When a substitutional nitrogen impurity (N_O) in amorphous InGaZnO4 (oxygen position formerly bound to one gallium (1.82 Å) and two indium atoms (2.10, 2.11 Å)) is calculated with r2SCAN meta-GGA (remark: a learned potential made the glass; not checked against measurements, and a related check on crystals missed; a single hole may be bound too weakly; one site in one model; in a larger cell the conduction band may take its electrons), the (0/-1) charge transition level below the CBM is -0.18 eV and the (0/-1) charge transition level above the VBM is 1.43 eV.
When gaseous GaH(OMe)2 (name: hydridodimethoxogallium) is calculated with r2SCAN-D4//ωB97X-D3(BJ) (remark: not checked against measurements), the vertical IP is 9.27 eV, the AIE (cation rearranges) is 8.71 eV, the adiabatic EA is 0.52 eV and the vertical detachment energy (VDE) of the anion is 1.58 eV.
We ran ωB97M(2)//PBE0-D3(BJ) on the gas-phase reaction CH2CHCHCHCCH → CHCCHCHCCH + H2 (remark: not checked against measurements) and found that its ΔH_rxn at 298 K is 184.3 kJ mol⁻¹.
When gaseous AlH2(tBu) (name: (tert-butyl)dihydridoaluminium) is calculated with ωB97M-V//ωB97X-D3(BJ), the C(2p) character of the hole left by vertical ionisation is 55 %, the H(1s) character of the hole left by vertical ionisation is 27 %, the Al(3p) character of the hole left by vertical ionisation is 13 % and the r_rms of the orbital vacated on vertical ionisation is 1.9 angstrom.
When the gas-phase dissociative ionization e⁻ + RhCp(OH2) → RhCp + H2O⁺ + 2 e⁻ is calculated with B2GP-PLYP-D3(BJ)//ωB97X-D3(BJ) (remark: not checked against measurements), the reaction threshold energy from thermochemistry at 0 K is 13.05 eV.
When the reaction Al(OCH3)* + F* + CH3OH(g) → Al(OCH3)2* + HF(g) at a top Al atom (originally bonded to 2 O and 2 F) on non-crystalline Al2O3 with 7.2 F atoms per square nanometre (simulation cell with a 1.11 nm² cross-section parallel to the surface) is calculated with HSE06-D3(BJ)//r2SCAN+rVV10 (remark: not checked against measurements; one patch of a glass that a learned potential made; the surface is metastable, as it has a lower form), the ΔE_uptake of the ligand is 0.49 eV.
We ran r2SCAN+rVV10 on the reaction SiH4(g) → SiH3* + H* (dissociative adsorption; SiH3 goes to the P atom and H to the Ga atom) at two bonded surface atoms (bare Ga and bare P) on clean GaP(110) (1.25 nm² cell) (remark: its k-points omit Γ, so the gap may be too wide) and found that its position of the slab's highest filled level on the vacuum scale prior to the reaction step is -5.79 eV and its slab ε_LUMO referenced to the vacuum level (before reaction) is -3.92 eV.
We ran ωB97M-V//ωB97X-D3(BJ) on the reaction TaO⁻(g) → Ta(g) + O⁻(g) (remark: not checked against measurements; unsure, as CCSD(T) disagrees; includes a large, rough spin-orbit shift; an atom's spin-orbit lowering may be too small) and found that its fragmentation energy at 0 K is 7.00 eV.
We ran scalar-relativistic CCSD(T) on a two-atom system of uncharged He and W in free space (lowest-energy state found, separate α and β spatial orbitals) (remark: unlike r2SCAN's) and found that its net number of unpaired electrons at 0.6 Å is 0.00, its net number of unpaired electrons at 0.7 Å is 0.00, its net number of unpaired electrons at 0.8 Å is 0.00, its net number of unpaired electrons at 0.9 Å is 0.00, its net number of unpaired electrons at 1.6 Å is 4 and its net number of unpaired electrons at 1.8 Å is 4.
We ran HSE06 on r2SCAN geometries on an O atom (bonded to 2 In, 1 Ga and 1 Zn; 3.87 Å from the defect) at interstitial H (charge +1; as a hydroxyl; nearest metals Zn at 2.3 Å, In at 2.6 Å, In at 2.7 Å, In at 2.7 Å and Zn at 3.0 Å) in amorphous phase of In-Ga-Zn-O with 5:1:3 cation stoichiometry (remark: such values missed their lab check; a learned potential made the glass) and found that its oxygen-17 quadrupolar coupling C_Q is 1.14 MHz.
We ran scalar-relativistic Hartree-Fock on a two-atom system of uncharged Cl and Sc in free space (lowest-energy electronic solution found, vs. two non-interacting atoms) (remark: not checked against measurements) and found that its pair interaction energy at an interatomic distance of 1.6 Å is 5.884 eV, its pair interaction energy at an interatomic distance of 1.8 Å is 0.247 eV and its pair interaction energy at an interatomic distance of 2 Å is -2.448 eV.
When the initial uptake of (2,4-dimethylpentadienyl)(ethylcyclopentadienyl)ruthenium with no inhibitor on uncovered TiN(100) compared with amorphous SiO2 having an OH density of 4.1 nm⁻² (precursor pressure of 10 Pa) is calculated with transition-state theory on optB88-vdW//r2SCAN+rVV10 (no better than guessing on published processes) (remark: r2SCAN+rVV10 missed its lab check on sticking probabilities; first steps on ideal surfaces, not a film's selectivity; one patch of a glass that a learned potential made; the limits are for a further step that takes 1 s or no time; the slab has a lower form; this approach missed its lab check on selectivity; uptake on SiO2 is rough; uptake on TiN(100) may be too high), the lower limit of the base-10 logarithm of the rate of uptake on TiN(100) relative to that on SiO2 at 150 °C is -5.8, the lower limit of the base-10 logarithm of the rate of uptake on TiN(100) relative to that on SiO2 at 250 °C is -2.8, the lower limit of the base-10 logarithm of the rate of uptake on TiN(100) relative to that on SiO2 at 350 °C is -5.3, the upper bound of the log10 uptake-rate ratio of TiN(100) to SiO2 at 150 °C is -1.6, the upper bound of the log10 uptake-rate ratio of TiN(100) to SiO2 at 250 °C is -1.0 and the upper bound of the log10 uptake-rate ratio of TiN(100) to SiO2 at 350 °C is -1.9.
We ran ωB97M-V//ωB97X-D3(BJ) on the gas-phase dissociation InMeI⁻ → InMe⁻ + I (remark: not checked against measurements) and found that its fragmentation energy at 0 K is 3.74 eV.
When the reaction [C2H3O2]* + Mo(cht)(CO)3 → [C2H3O2]Mo(cht)(CO)2* + CO (Mo(cht)(CO)3 = tricarbonyl(cycloheptatriene)molybdenum) at a full inhibitor layer of acetic acid (bound by AcOH → C2H3O2* + ½ H2; 5.6 per nm²) on clean (100) surface of TiN (cell footprint 1.78 nm²) is calculated with rev-vdW-DF2//r2SCAN+rVV10 (remark: not checked against measurements; from a constrained structure, not a true saddle), the transition-state energy referenced to the reactants at infinite separation is 4.23 eV and the reaction barrier from the adsorbed state is 4.72 eV.
When a substitutional Na atom in carbon (Fd-3m, no. 227) (charge q = 0, 2S = 3, n_def = 1×10²⁰ cm⁻³) is calculated with r2SCAN + T-matrix and Boltzmann transport (remark: this method missed its lab check; leaves out scattering by the defect's spin or reorientation; rough, as a distortion around the defect is nearly unstable), the mode-averaged phonon scattering rate at 4 THz due solely to defect-induced mass disorder is 0.038 ns⁻¹, the mode-averaged phonon scattering rate at 6 THz due solely to defect-induced mass disorder is 0.21 ns⁻¹, the mode-averaged phonon scattering rate at 8 THz due solely to defect-induced mass disorder is 0.80 ns⁻¹, the mode-averaged phonon scattering rate at 12 THz due solely to defect-induced mass disorder is 7.4 ns⁻¹, the mode-averaged phonon scattering rate at 16 THz due solely to defect-induced mass disorder is 49 ns⁻¹ and the mode-averaged phonon scattering rate at 24 THz due solely to defect-induced mass disorder is 44 ns⁻¹.
When tetragonal (P42/nmc) ZrO2:Ba with Ba at a cation-site fraction of 3.12% and compensating V_O at an O-site fraction of 1.56% (coherent with the (001) plane of the polar phase at +1% biaxial strain, in its own most stable orientation, one SQS supercell (Zr31BaO63)) is calculated with r2SCAN+rVV10 (remark: not checked against measurements; the tetragonal cell is distorted, and is tetragonal only on average), the calculated E_gap (counting any defect levels) is 4.44 eV.
We ran HSE06 on r2SCAN+rVV10 geometries on the 180° polarization domain wall on (21-30) in wurtzite-structure ZnO (IDB* with kinks 2.5 u.c. apart, migration step = shift of the existing kinks, -1% biaxial strain ⊥ c) (remark: not checked against measurements) and found that its γ_DW is 172.7 mJ/m² and its domain-wall migration barrier per unit area is 98.4 mJ/m².
When the gas-phase dissociative electron attachment e⁻ + RhCp(CO)(PF3) → RhCp(CO)⁻ + PF3 is calculated with r2SCAN-D4//ωB97X-D3(BJ) (remark: not checked against measurements), the reaction threshold energy from thermochemistry at 0 K is 0.93 eV.
We ran DFT-LDA on a (110)-oriented SrTiO3/BaZrO3 perovskite superlattice (cation planes per layer: 2 and 2, stress: zero, space group: P2, axes: pseudocubic with a ≤ b) (remark: the same calculation in PBEsol on the r2SCAN+rVV10 structure missed its lab check) and found that its electronic dielectric constant along a is 5.40, its bb component of the electronic dielectric tensor is 5.44 and its high-frequency relative permittivity parallel to the c axis is 5.06.
We ran r2SCAN+rVV10 on a surface Si atom (bonded to 3 Si, and to S of the adsorbate; 0.5 Å below the adsorbate-free surface's top heavy atom) beside intact adsorbed H2S on bare Si(100), with buckled dimers (p(2×2)) (coverage 0.85 per nm²) (remark: at best metastable, as a reacted form is lower) and found that its shortest Si-Si bond distance is 2.35 angstrom, its maximum Si–Si bond length is 2.42 angstrom and its r(Si_surf–S_ads) is 2.37 angstrom.
When the reaction N-H* + EtI → N-C2H5* + HI (EtI = iodoethane) on amorphous Si3N4 with 4.3 NH2 and 4.3 NH per nm² (1.16 nm² cell, gas at 10 Pa) is calculated with transition-state theory on optB88-vdW//r2SCAN+rVV10 (remark: r2SCAN+rVV10 missed its lab check on sticking probabilities; its edge-sharing tetrahedra may be unusually reactive; one patch of a glass that a learned potential made; the adsorbed product is no minimum; the slab has a lower form), the log10 of net reaction events per site per second at 150 °C, disregarding competing reactions is -6.8, the log10 of net reaction events per site per second at 250 °C, disregarding competing reactions is -5.5, the log10 of net reaction events per site per second at 350 °C, disregarding competing reactions is -4.5 and the log10 of net reaction events per site per second at 450 °C, disregarding competing reactions is -3.8.
When an O vacancy near the interface of amorphous HfO2 on amorphous Al2O3 (5.1 Å into the amorphous Al2O3 from interface 2, at a site bonded to 3 Al, Fermi level at the VBM of amorphous HfO2, against O2 molecules) is calculated with HISS (remark: one site in one model; not converged with the cell's size; a lower structure may be missing; not checked against measurements), the formation energy of the defect with charge q = +2 is -1.58 eV.
We ran r2SCAN+rVV10 on rev-vdW-DF2 geometries on an ordered monolayer of the carboxylic acid C13H26O2 (R-COOH → RCOO* + H*, R = dodecyl, H* on a surface anion) on bare monoclinic WO3(001) (remark: this kind of calculation missed its lab check; at one density or more, protons moved, so the layer isn't quite the equation's product) and found that its more stable of the coverages 1.84 and 3.69 by energy per molecule is 3.69 molecules/nm².
We ran r2SCAN meta-GGA on an interstitial P atom in zirconia (Pca2_1, no. 29) (remark: the guest may have taken a host atom's site; this charge state isn't settled) and found that its QTAIM charge of the P atom with the defect in the -3 charge state is -1.34 e.
We ran rev-vdW-DF2 on Ni(CH3N(CH2)CH2CH(CH3)O) adsorbed on Ni(111) (remark: this method missed its lab check) and found that its reaction energy of formation from solid nickel and the gases CH4, NH3, H2O and H2 is 4.53 eV.
We ran ωB97M-V//r2SCAN+rVV10 on the reaction Mg* + HCOOH(g) → Mg(HCOO)* + H* (on O) at a top Mg atom (originally bonded to 5 O) on adsorbate-free MgO(100) (simulation cell with a 1.41 nm² cross-section parallel to the surface) (remark: not checked against measurements) and found that its ΔE_uptake of the ligand is -1.59 eV.
When the gas-phase reaction Hf(NEtMe)4 → Hf(NEtMe)3 + NEtMe is calculated with a collision-limit estimate on PBE0-D3(BJ) (remark: not checked against measurements), the upper limit of log10 k∞ (k∞ in s⁻¹) at 200 °C is -20.9, the upper limit of log10 k∞ (k∞ in s⁻¹) at 300 °C is -13.7 and the upper limit of log10 k∞ (k∞ in s⁻¹) at 400 °C is -8.6.
When the perfect dislocation of pure screw character in zinc telluride (F-43m, no. 216) (Burgers vector 1/2⟨110⟩, line along ⟨110⟩, core structure: shuffle set, in the middle of a six-membered ring, dipole array with cores 21 Å apart) is calculated with r2SCAN meta-GGA (remark: the same calculation in HSE06 missed its lab check), the E_HOMO − E_VBM(bulk), with bulk E_g = 1.8 eV is 0.14 eV and the LUMO energy above the bulk valence-band edge, with a bulk bandgap of 1.8 eV is 1.62 eV.
We ran ωB97X-D3(BJ) on gaseous Sn(OtBu) (name: (tert-butoxo)tin) and found that its Hirshfeld atomic charge of Sn is 0.24 e, its total Hirshfeld charge of the OC(CH₃)₃ fragment is -0.24 e, its unpaired spin population on tin from Hirshfeld analysis is 0.90 and its Hirshfeld spin density on the OtBu ligand is 0.10.
We ran LAK on r2SCAN geometries on an O atom (bonded to 1 In and 3 Zn; 2.85 Å from the defect) at an O vacancy holding one H (charge -1; as H on metal; the missing O was bonded to 2 In and 1 Ga; nearest metals Ga at 1.5 Å, In at 1.7 Å, In at 2.3 Å, Ga at 3.8 Å and In at 3.9 Å) in amorphous phase of In-Ga-Zn-O with 2:1:1 cation stoichiometry (remark: such values missed their lab check; a learned potential made the glass; metals trap two of the electrons, and in HSE06 such forms are almost never as stable as charge +1) and found that its oxygen-17 quadrupolar coupling C_Q is 3.51 MHz.
When a shorted capacitor of polar (Pca21) Hf0.5Zr0.5O2 (111) between Ru(0001) electrodes (6 cation planes thick, ordered alloy, hcp Ru strained to fit the film, abrupt single-domain model, polarization counted from cubic fluorite, with Si in place of all the outermost cations at its top interface, polarized toward the top interface, planes counted from the interface that the polarization points away from) is calculated with r2SCAN+rVV10 (remark: not checked against measurements; the film became distorted at an interface), the mean Bader charge per cation in cation plane 1 is 2.57 e, the mean Bader charge per cation in cation plane 2 is 2.67 e, the mean Bader charge per cation in cation plane 3 is 2.67 e, the mean Bader charge per cation in cation plane 4 is 2.67 e, the mean Bader charge per cation in cation plane 5 is 2.67 e and the mean Bader charge per cation in cation plane 6 is 2.78 e.
We ran PBEsol on r2SCAN+rVV10 geometries on tetragonal (P4mm) PbTiO3(001) sandwiched between short-circuited Pt(001) electrodes (9 cation planes thick, ending in TiO2, fcc Pt strained to fit the film, abrupt single-domain model) (remark: not checked against measurements; the film is so thin that its interfaces distort its middle; a band edge is near the Fermi level in r2SCAN+rVV10, so carriers may spill into the film) and found that its internal electric field along the film normal (positive along the polarization) is -3.7 MV/cm.